chromium orthophosphate (CrPO4) (space group No. 62) by r²SCAN+U -> hole effective mass along c 4.3 m_0, hole effective mass along [100] 6.2 m_0, hole effective mass along [010] 22 m_0
NaLuCr2O8 (space group I-4m2) by DFT-r2SCAN -> nearest-neighbour bond length d(Cr–O) 1.64 Å, nearest-neighbour bond length d(Lu–O) 2.28 Å, nearest-neighbour bond length d(Na–O) 2.32 Å